Simulation summary

r2SCAN meta-GGA predicts that ordered Mg0.2Zn0.8O (No. 156) has a ΔE(VB1–VB2) of 0.00 eV.